When Mo2W4Hf2Si15As (No. 38) is calculated with WC, the electronic DOS in a window of about ±0.4 eV centered on the Fermi energy is 0.281 states/eV per atom.